Computed values

Y3AlO6 [R3] (at 9 GPa) was studied in r2SCAN, where its a equals 5.485 Å, its cell length c equals 13.72 Å, its mass per unit volume equals 5.431 g/cc and its mean distance to the closest neighbouring atom equals 1.993 Å. Within r2SCAN, CuAg$_6$Sb$_2$ [P-62m] is found to have an a of 7.156 Å, a cell length c of 3.993 Å, a mass per unit volume of 8.948 g/cc and a mean distance to the closest neighbouring atom of 2.685 Å. Y$_3$Co [Cmcm] (at 6 GPa) was studied in r2SCAN, where its a equals 3.617 Å, its b lattice parameter equals 11.68 Å, its cell length c equals 8.985 Å, its mass per unit volume equals 5.699 g/cc, its mean distance to the closest neighbouring atom equals 2.717 Å and its mean distance d$_{avg}$ of the 8 nearest atoms from the Co site equals 2.834 Å. Zn$_2$CdO$_3$ [Cmc2$_1$] was studied in HSE06, where its a equals 10.14 Å, its b lattice parameter equals 5.843 Å, its cell length c equals 5.352 Å, its mass per unit volume equals 6.099 g/cc and its mean distance to the closest neighbouring atom equals 2.013 Å. Within r2SCAN, CdZr$_3$O [Cmcm] is found to have an a of 3.382 Å, a b lattice parameter of 11.61 Å, a cell length c of 9.283 Å, a mass per unit volume of 7.327 g/cc and a mean distance to the closest neighbouring atom of 2.421 Å. Within r²SCAN+D3(BJ), CuBiSeTe [R-3m] is found to have an a of 4.212 Å, a cell length c of 41.47 Å, a mass per unit volume of 7.491 g/cc and a mean distance to the closest neighbouring atom of 2.716 Å. Within r2SCAN, MgTaCo$_4$Ga$_2$ [P4/mmm] (+2.25% uniaxial strain along [110]) is found to have an a of 4.191 Å, a cell length c of 5.731 Å, a mass per unit volume of 9.578 g/cc, a mean distance to the closest neighbouring atom of 2.534 Å, a minimum first-shell distance around Mg of 2.549 Å and a distance from Mg to its farthest first-shell neighbor of 2.549 Å. Hf2V3Co [R-3m] (at 10 GPa) was studied in r2SCAN, where its a equals 4.998 Å, its cell length c equals 12.18 Å, its mass per unit volume equals 10.75 g/cc, its mean distance to the closest neighbouring atom equals 2.630 Å, its minimum first-shell distance around Hf equals 2.910 Å and its distance from Hf to its farthest first-shell neighbor equals 3.064 Å. Within PBEsol, Mn$_4$CoPtNi$_4$ [P4/m] (+1% biaxial strain in the (001) plane) (remark: not the ground state) is found to have an a of 5.788 Å, a cell length c of 3.501 Å, a mass per unit volume of 10.03 g/cc, a mean distance to the closest neighbouring atom of 2.457 Å, a minimum first-shell distance around Co of 2.446 Å and a distance from Co to its farthest first-shell neighbor of 2.508 Å. Within PBEsol, DyRuNi [Imma] (-1.2% biaxial strain in the (100) plane) is found to have an a of 5.077 Å, a b lattice parameter of 5.024 Å, a cell length c of 7.355 Å, a mass per unit volume of 11.41 g/cc, a mean distance to the closest neighbouring atom of 2.672 Å and a minimum first-shell distance around Ni of 2.512 Å. Within r2SCAN, Sr$_2$PtPd$_3$Ga$_4$ [P-4m2] is found to have an a of 4.420 Å, a cell length c of 10.20 Å, a mass per unit volume of 8.072 g/cc and a mean distance to the closest neighbouring atom of 2.706 Å. Zr$_3$Pt$_3$Al$_2$Ga [Amm2] was studied in PBEsol, where its a equals 3.604 Å, its b lattice parameter equals 12.21 Å, its cell length c equals 7.109 Å, its mass per unit volume equals 10.43 g/cc and its mean distance to the closest neighbouring atom equals 2.664 Å.